First-principles data

Cr3W2 in C2/m, No. 12 by HSE -> near-Fermi-level density of states (DOS, window half-width ≈ 0.4 eV) 0.433 states/eV per atom
BaCu3S3 in Pm-3n, No. 223 by vdW-DF-C09 -> near-Fermi-level density of states (DOS, window half-width ≈ 0.4 eV) 0.320 states/eV per atom